monoclinic B4C (No. 8), Si_i; r²SCAN with HSE06 band edges (remark: a lower state may be missing; an unsure finite-size correction; the host's gap may be too narrow); (4+/2+) defect level above the top of the valence band: 0.79 eV; (4+/2+) defect level below the bottom of the conduction band: 3.01 eV
orthorhombic Si2CN4 (No. 41), P_Si; DD-RSH-CAM (remark: this method missed its lab check); (+/-) defect level above the top of the valence band: 4.85 eV; (+/-) defect level below the bottom of the conduction band: 2.62 eV